r2SCAN meta-GGA gives W3Sn (space group Pm-3n) a density of states within about 0.4 eV of the Fermi level of 0.500 states/eV per atom.
HSE06 hybrid DFT gives CoNb3 (space group Pm-3n, No. 223) a volume of 15.9 Å³ per atom.